Computed values

## cubic H3Mg3Sb in Pm-3m, no. 221
DFT-LDA results
volume: 19.9 Å³/atom

## tetragonal O7Sr3Zr2 in I4/mmm, no. 139
r2SCAN+rVV10 results
volume: 14.8 Å³/atom

## trigonal ordered Mo0.75W0.25S1.25Se0.75 in P3m1, no. 156, +1.6% biaxial strain in the (0001) plane
GFN1-xTB (tight binding) results
remark: doubtful: it relaxed to a cell whose proportions differ from the given one's by over 8%
volume: 18.7 Å³/atom

## trigonal ordered Hg0.25Zn0.75O in P3m1, no. 156
SevenNet-0 (machine-learned potential) results
volume: 13.7 Å³/atom